crystal, space group, theory, result, experimental value
monoclinic Co₂SiP, P2₁/c, r2SCAN meta-GGA, D_calc 6.49 g/cm3; decomposition energy ΔE_d (compound minus competing phases) 18 meV/atom; cohesive energy E_c 4.87 eV/atom; density of states at the Fermi level 0.14 per eV per atom, -
Zr21Si6C6N22, R-3m, r2SCAN meta-GGA, D_calc 6.36 g/cm3; decomposition energy ΔE_d (compound minus competing phases) 39 meV/atom; cohesive energy E_c 6.99 eV/atom; density of states at the Fermi level 0.08 per eV per atom, -
SiC, Pnnm, r2SCAN meta-GGA, D_calc 3.19 g/cm3; decomposition energy ΔE_d (compound minus competing phases) 41 meV/atom; cohesive energy E_c 6.40 eV/atom, "SiC (mixed 4H and 6H, P63mc): density 3.21 g/cm³ (ceramic, sintered with 1.5 wt% C added, about 0.6 wt% O in powder); SiC (phase not stated): cohesive energy 6.34 eV per atom"
hexagonal Au₂Mo₃N₂, P6₃/mmc, r2SCAN meta-GGA, D_calc 13.00 g/cm3; density of states at the Fermi level 0.49 per eV per atom, -
rhombohedral MnSr₄O₆, R3̄c, DFT (PBEsol), D_calc 5.39 g/cm3; decomposition energy ΔE_d (compound minus competing phases) 28 meV/atom, -
cubic Ce₄Si₃, I4̄3d, r2SCAN+rVV10, D_calc 5.78 g/cm3; decomposition energy ΔE_d (compound minus competing phases) 16 meV/atom; cohesive energy E_c 5.20 eV/atom; density of states at the Fermi level 0.84 per eV per atom, -
HfInB, P-6m2, r2SCAN meta-GGA, D_calc 10.17 g/cm3; cohesive energy E_c 5.60 eV/atom; density of states at the Fermi level 0.411 per eV per atom, -
tetragonal Ir₂BaGe₂, I4/mmm, r2SCAN+rVV10, D_calc 10.60 g/cm3; decomposition energy ΔE_d (compound minus competing phases) -88 meV/atom; cohesive energy E_c 5.80 eV/atom; density of states at the Fermi level 0.20 per eV per atom, -
hexagonal InRuThH₂, P6₃/mmc, DFT (PBEsol), D_calc 10.27 g/cm3; density of states at the Fermi level 0.42 per eV per atom, -
rhombohedral Ta₃Au₂C₂H₂, R3̄m, r2SCAN meta-GGA, D_calc 15.46 g/cm3; cohesive energy E_c 5.90 eV/atom; density of states at the Fermi level 0.229 per eV per atom, -
tetragonal Ca₄GeTeSeS₃, P4/nmm, r2SCAN+rVV10, D_calc 3.66 g/cm3; cohesive energy E_c 4.66 eV/atom, -
orthorhombic Al₃Na₃K₆H₄F₁₄, Immm, r2SCAN meta-GGA, D_calc 2.75 g/cm3; decomposition energy ΔE_d (compound minus competing phases) 8 meV/atom; cohesive energy E_c 4.13 eV/atom, -